First-principles data

Q: What does GGA-PBEsol give for Cs3LaLu2S6 [C2/m, #12]?
A: The mass density is 5.280 g/cc, the average nearest-neighbor distance is 2.884 Å, the cell length a is 7.037 Å, the cell length b is 12.19 Å, the unit-cell parameter c is 8.261 Å and the angle β between the conventional lattice vectors a and c is 106.5 °.

Task: estimate the GGA-PBE result for AgZr2 [I4/mmm, #139].
Answer: mass density 7.478 g/cc, average nearest-neighbor distance 3.042 Å and average distance between Ag and its 12 nearest neighbours 3.114 Å

Task: estimate the GGA-PBEsol result for Hf2N6W3Zr [P-6, #174].
Answer: mass density 13.04 g/cc, average nearest-neighbor distance 2.058 Å, cell length a 5.230 Å, unit-cell parameter c 5.824 Å, average distance between Hf and its 6 nearest neighbours 2.198 Å and average distance between Zr and its 6 nearest neighbours 2.205 Å

Task: estimate the GGA-PBEsol result for Ag2O2Sr [I4_1/amd, #141].
Answer: mass density 6.794 g/cc, average nearest-neighbor distance 2.136 Å, cell length a 5.595 Å, unit-cell parameter c 10.47 Å and average distance between Sr and its 6 nearest neighbours 2.671 Å

Task: estimate the GGA-PBE result for ordered InAs0.75P0.25 [Cm, #8].
Answer: mass density 5.191 g/cc, average nearest-neighbor distance 2.628 Å, cell length a 16.03 Å, cell length b 4.317 Å, unit-cell parameter c 7.473 Å and angle β between the conventional lattice vectors a and c 117.8 °

Q: What does GGA-PBE give for ordered PbTe0.75S0.25 [Pm-3m, #221]?
A: The mass density is 7.676 g/cc, the average nearest-neighbor distance is 3.228 Å, the cell length a is 6.456 Å, the average distance between S and its 6 nearest neighbours is 3.228 Å and the average distance between Te and its 6 nearest neighbours is 3.228 Å.

Q: What does GGA-PBEsol give for ordered Zn0.5Hg0.5S [P-4m2, #115]?
A: The mass density is 6.187 g/cc, the average nearest-neighbor distance is 2.387 Å, the average distance between Zn and its 4 nearest neighbours is 2.338 Å and the average distance between Hg and its 4 nearest neighbours is 2.534 Å.

Q: What does PBE+D3(BJ) give for As3BiSb4Se6Te6 [Pm, #6]?
A: The mass density is 6.548 g/cc, the average nearest-neighbor distance is 2.850 Å, the cell length a is 7.050 Å, the cell length b is 4.074 Å, the unit-cell parameter c is 19.22 Å and the angle β between the conventional lattice vectors a and c is 97.12 °.

Q: What does r²SCAN give for B4LaRu6Y [P6/mmm, #191]?
A: The mass density is 9.092 g/cc, the average nearest-neighbor distance is 2.331 Å, the cell length a is 5.530 Å, the unit-cell parameter c is 6.052 Å, the average distance between La and its 20 nearest neighbours is 3.157 Å and the average distance between Y and its 20 nearest neighbours is 3.146 Å.

Q: What does GGA-PBEsol give for ordered AlP0.25As0.75 [Pm, #6]?
A: The mass density is 3.398 g/cc, the average nearest-neighbor distance is 2.414 Å, the cell length a is 6.520 Å, the cell length b is 3.969 Å, the unit-cell parameter c is 6.867 Å and the angle β between the conventional lattice vectors a and c is 90.00 °.

Q: What does r²SCAN give for Sc3AlInN5 [Cmcm]?
A: The mass density is 5.160 g/cc, the average nearest-neighbor distance is 2.151 Å, the cell length a is 4.475 Å, the cell length b is 22.28 Å, the unit-cell parameter c is 4.477 Å and the average distance between In and its 6 nearest neighbours is 2.282 Å.

Q: What does GGA-PBE give for ordered SrSe0.5S0.5 [P4/mmm, #123]?
A: The mass density is 4.017 g/cc, the average nearest-neighbor distance is 3.093 Å, the average distance between S and its 6 nearest neighbours is 3.093 Å and the average distance between Se and its 6 nearest neighbours is 3.093 Å.

Q: What does GGA-PBE give for AlInPSb [Cm]?
A: The mass density is 4.373 g/cc, the average nearest-neighbor distance is 2.528 Å, the cell length a is 14.30 Å, the cell length b is 4.281 Å, the unit-cell parameter c is 7.420 Å and the angle β between the conventional lattice vectors a and c is 100.0 °.

Q: What does r²SCAN give for Ir3Se5Te [Cm, #8]?
A: The mass density is 9.911 g/cc, the average nearest-neighbor distance is 2.499 Å, the cell length a is 18.84 Å, the cell length b is 3.809 Å, the unit-cell parameter c is 5.134 Å and the angle β between the conventional lattice vectors a and c is 91.39 °.

Task: estimate the GGA-PBEsol result for ordered Sr0.5Ca1.5ZnN2 [Amm2, #38].
Answer: mass density 3.969 g/cc, average nearest-neighbor distance 2.056 Å, cell length a 5.132 Å, cell length b 5.141 Å, unit-cell parameter c 12.52 Å and average distance between Ca and its 5 nearest neighbours 2.538 Å

Q: What does GGA-PBE give for Na2TaNbO6 [R3]?
A: The mass density is 5.625 g/cc, the average nearest-neighbor distance is 2.028 Å, the cell length a is 5.548 Å, the unit-cell parameter c is 13.82 Å and the average distance between Na and its 6 nearest neighbours is 2.528 Å.